Simulation summary

* a shorted capacitor of polar (Pca21) Hf0.5Zr0.5O2 (111) between Ir(111) electrodes, 6 cation planes thick, ordered alloy, fcc Ir strained to fit the film, abrupt single-domain model, polarization counted from cubic fluorite, with 1/2 O removed and 1/2 F added for each outermost cation at its top interface, polarized toward the top interface: LDA on r²SCAN+rVV10 geometries (remark: the same calculation in HSE06 missed its lab check) electron Schottky barrier height with polarization pointing away from the interface 1.73 eV, electron SBH at the interface on the head side of the polarization vector 1.70 eV, φ_Bp at the interface where P points from the electrode into the film 2.21 eV, E_F − E_V at the interface that the polarisation points towards 2.24 eV
* hydroxylated monoclinic HfO2(-111), with 2.3 terminal OH and 2.3 bridging OH per nm², F atom (bonded to Ta; accepting an H bond from O; one of 3 alike) of intact adsorbed TaF5, coverage 0.76 per nm²: r²SCAN+rVV10 (remark: partly dissociated, with a bond stretched by over 18%; a bond of the surface opens) r(F-Ta) 1.91 Å, acceptor···H separation in the H bond accepted from O–H 2.05 Å, height relative to the topmost heavy atom of the surface before adsorption 1.7 Å